{"compound": "pristine Si(100) in the p(2×2) buckled-dimer reconstruction after an uptake of 6.8 HCl nm⁻²", "system": "recoil ejection of Si2HCl3 from the surface, kick along the outward normal to the group Si2HCl3 as a whole, which has 2 Si-Si bonds to the surface and whose Si lies 3.16 Å below the highest atom, 1.18 nm² cell at 0 K", "method": "r2SCAN", "mean d_Si-Si to the surface prior to the kick [Å]": 2.36, "Si-H bond length within the group before the kick [Å]": 1.50, "Si-Si bond length within the group (before the kick) [Å]": 2.34, "⟨d(Si-Cl)⟩ within the group before the kick [Å]": 2.04, "Σq_Bader of the group before the kick [e]": -0.10}
{"compound": "layered hexagonal AlN alloyed with Y (8.33% of the cation sublattice), flat layers imposed", "system": "clamped to the wurtzite phase's (0001) plane at -1% biaxial strain, one quasi-random Al44Y4N48 cell", "method": "r²SCAN+rVV10", "average effective coordination number of Al": 3.3, "mean Al bond length [Å]": 1.806, "average effective coordination number of Y": 4.3, "mean Y bond length [Å]": 2.129, "average effective coordination number of N": 3.2, "mean N bond length [Å]": 1.810}
{"compound": "4H-SiC", "space_group": "P6_3mc, no. 186", "system": "Si–vacancy defect pair (Si(C)–V(C)), 4H polytype, charge +1, C1 symmetry, local vibrational mode: the 2nd highest of 2, in a phonon gap", "method": "PBEsol at r²SCAN's lattice", "remark": "its lab check passed, but had no case like this", "ν_harm [cm^-1]": 626}
{"compound": "monoclinic HfO2", "system": "Ag in an interstitial position (Ag(i)), charge 0, spin 1/2, about C1 symmetry, nucleus: Hf with 7 O at 2.03 to 2.30 Å, 4.36 Å from the atom with the most spin", "method": "r²SCAN on HSE06 geometries", "remark": "this charge is never the stable one", "Voronoi spin population of the atom [electrons]": 0.018}
{"compound": "atomically adsorbed chlorine on I-covered Mo3Si(110) (Si-terminated, initial I coverage 5.9 per nm²)", "system": "1.35 nm² cell", "method": "RPBE//rev-vdW-DF2", "remark": "the same calculation in rev-vdW-DF2 missed its lab check on clean surfaces", "E_ads (negative if bound) [eV]": -1.76, "adsorption energy difference from the bare surface (positive if weaker) [eV]": 1.11}
{"compound": "exchange reaction WOF4(g) + Al(C2H5)3(g) → WO(C2H5)F3(g) + Al(C2H5)2F(g)", "method": "transition-state theory with Eckart tunneling on ωB97M-V//ωB97X-D3(BJ)", "remark": "not checked against measurements; overstated, as the saddle lies below the reactants", "decadic logarithm of the reaction rate constant in cm³ per molecule per second at 100 °C in the high-pressure limit": -10.8, "decadic logarithm of the reaction rate constant in cm³ per molecule per second at 200 °C in the high-pressure limit": -11.7, "decadic logarithm of the reaction rate constant in cm³ per molecule per second at 300 °C in the high-pressure limit": -12.3, "decadic logarithm of the reaction rate constant in cm³ per molecule per second at 400 °C in the high-pressure limit": -12.7}
{"compound": "a free-standing (100) film of 4 cation layers cut from polar orthorhombic (Pca21) ZrO2", "system": "polar axis c, with 2 × (O replaced by 2 F) on each face per 26 Å² cell", "method": "r²SCAN+rVV10", "remark": "not checked against measurements; the bare film is only metastable", "total-energy change per oxygen atom of the bare film replaced by 2 F, with uptake of HF and release of H2O (exothermic if negative) [eV]": -2.599, "Δ(E_vac − E_VBM) relative to the bare film (bulk VBM, mean of the two faces) [eV]": 1.51}
{"compound": "amorphous indium gallium zinc oxide with an atomic ratio of In:Ga:Zn = 2:2:1", "system": "O atom (bonded to 2 In and 1 Ga; 2.66 Å from the defect) at interstitial H (charge -1; as a hydroxyl; nearest metals In at 2.6 Å, Ga at 2.7 Å, In at 2.8 Å, Ga at 2.8 Å and In at 2.8 Å)", "method": "LAK on r²SCAN geometries", "remark": "such values missed their lab check; a learned potential made the glass; metals trap two of the electrons, and in HSE06 such forms are almost never as stable as charge +1; includes a lasting rearrangement of the glass", "electric quadrupole coupling constant C_Q of the O-17 nucleus [MHz]": -3.74}
{"compound": "SiO2 (amorphous, surface OH: 4.1 nm⁻²)", "system": "band of the rock of CH2 bonded to two C (mixed with the rock of CH3 bonded to C; one mode per cell) at the reacting site before the step O-H* + O-Ru(EtCp)* → (O)2Ru* + EtCpH (earlier: Ru(EtCp)(dmpd) binds at O-H and loses dmpd as Hdmpd; dmpd = 2,4-dimethylpentadienyl), 1.5 nm² cell", "method": "rev-vdW-DF2", "remark": "not checked against measurements; one small patch, and a learned potential made the glass", "integrated IR absorption intensity per cell, polarised along the surface normal [km/mol]": 0.0}
{"compound": "the reaction HCOOH* → HCO* + OH* on Ru(10-15) precovered with 1.2 dmbd per nm²", "system": "1.69 nm² cell, dmbd: 2,3-dimethylbutadiene", "method": "RPBE//rev-vdW-DF2", "remark": "the clean surface's cell may differ in width", "change in transition-state energy from the clean surface, with both energies relative to the gas [eV]": 0.01}
{"compound": "Ge(100)-(2×1) with coadsorbed OH and H (one pair per dimer, all OH along one edge of the dimer row)", "system": "band of the Ge-O stretch of OH bonded to Ge (2 modes per cell) at the reacting site after the step O-H* + Hf(NEtMe)4 → O-Hf(NEtMe)3* + HNEtMe, 1.3 nm² cell", "method": "PBEsol", "remark": "the product may have lower forms", "average length of the stretching bonds [Å]": 1.810}
{"compound": "bixbyite In2O3", "space_group": "Ia-3, no. 206", "system": "Sn–Zn defect pair (Sn(In)–Zn(In)), charge 0, on the In site with 6 O at 2.13 to 2.23 Å and the In site with 6 O at 2.18 Å, atom: Zn with 6 O at 2.05 to 2.41 Å, part of the defect", "method": "r2SCAN", "ground-state Bader charge of Zn [e]": 1.36}